[DFT (PBEsol)] Cr1 P1 Zr1 (space group Pnma): formation energy from the elements = -1.01 eV/atom
[rMS-RPBEl] Ag2 Cr2 Se6 Ti1 (space group P-31m) (remark: doubtful: it includes the strain energy of another functional's geometry): formation energy from the elements = -0.53 eV/atom
[BEEF-vdW] Co2 Ni3 (space group C2/c) (remark: doubtful: it includes the strain energy of another functional's geometry): formation energy from the elements = 0.02 eV/atom
[r²SCAN+rVV10] Cu1 Ir2 Pt1 (space group P4/mmm): formation energy from the elements = 0.17 eV/atom
[HSE06 hybrid DFT] Au8Zn2Ga (space group C2/m): formation energy from the elements = -0.15 eV/atom
[HSE06+D3(BJ)] Hf1 Se4 Ti1 (space group C2) (remark: doubtful: it includes the strain energy of another functional's geometry): formation energy from the elements = -1.38 eV/atom
[optB88-vdW] Cd5 Sc4 Ti1 (space group P4/mmm) (remark: doubtful: it includes the strain energy of another functional's geometry): formation energy from the elements = -0.29 eV/atom
[r2SCAN meta-GGA] Ba3TaSe6 (space group C2/m): formation energy from the elements = -1.59 eV/atom
[N12] Tl2MnF4 (space group I4/mmm): formation energy from the elements = -2.01 eV/atom
[PET-MAD-S 1.6 (machine-learned potential)] V3GaC (space group Cmcm): formation energy from the elements = -0.49 eV/atom
[BEEF-vdW] U3O8 (space group Cmmm), started as Cmmm (remark: doubtful: it includes the strain energy of another functional's geometry): formation energy from the elements = -3.26 eV/atom; vs experimental value: U3O8 (alpha): formation enthalpy -3574.8 kJ/mol (298 K)
[PET-OMAD-S (machine-learned potential)] S2 Se1 Te1 Zr2 (space group Pm) (remark: doubtful: it includes the strain energy of another functional's geometry): formation energy from the elements = -1.22 eV/atom
[rVV10] Ge2 H7 N1 S1 (space group Cc): formation energy from the elements = -0.11 eV/atom
[SOGGA] Br4 I2 K2 Nb1 (space group I4/mmm): formation energy from the elements = -1.27 eV/atom
[DFT-LDA] trirutile MgBi2O6 (remark: doubtful: it includes the strain energy of another functional's geometry): formation energy from the elements = -1.60 eV/atom
[RPA@r²SCAN] Al1 Sc1 Si2 (space group P-3m1) (remark: doubtful: it includes the strain energy of another functional's geometry): formation energy from the elements = -0.30 eV/atom